{"compound": "YMoN3", "space_group": "Ama2, No. 40", "system": "+0.75% biaxial strain in the (010) plane", "method": "PBEsol", "average volume per atom [A^3/atom]": 14.5}